First-principles data

rev-vdW-DF2 run on β-SnSe in Cmcm, +1% biaxial strain in the (010) plane finished: largest Se–ligand distance in the first coordination shell = 3.053 angstrom, (010) out-of-plane strain = -0.228 %
GGA-PBE run on CuGaSSe in Cc, -1.2% biaxial strain in the (100) plane finished: largest Se–ligand distance in the first coordination shell = 2.460 angstrom, (100) out-of-plane strain = 0.810 %